First-principles data

Compound  Symmetry  System  Functional  max. displacement of host atoms [Å]
ordered Hf0.5Zr0.5O2  P-4m2  neutral native Hf interstitial, 24-atom cell  PBEsol  2.427